DFT results

Q: What does DFT (PBE) give for Pt2La2Ca (P4/mbm)?
A: The density is 8.76 g/cm³, the energy above competing phases is 4 meV/atom, the cohesive energy is 5.24 eV/atom and the states at Fermi level is 0.81 per eV per atom.

Task: estimate the DFT (r2SCAN) result for C14 Fe2Hf.
Answer: calculated band gap 0.00 eV

Q: What does DFT (r2SCAN) give for SnMg2O4 (Pnma)?
A: The formation energy is -2.34 eV per atom.

Q: What does DFT (r2SCAN) give for Rb5LuO8 (I-4)?
A: The electronic permittivity by r2SCAN is 2.60.